Simulation summary

Compound & Symmetry & Theory & Result \\
\hline
ZrNi5Al2 & I4/mmm & r²SCAN & ⟨V$_{Bader}$⟩(Zr) 12.3 Å^3; ⟨V$_{Bader}$⟩(Ni) 15.0 Å^3; ⟨V$_{Bader}$⟩(Al) 5.5 Å^3 \\
Ti5Ta4Nb & C2/m & r²SCAN & ⟨V$_{Bader}$⟩(Ti) 13.5 Å^3; ⟨V$_{Bader}$⟩(Ta) 22.5 Å^3; ⟨V$_{Bader}$⟩(Nb) 19.6 Å^3 \\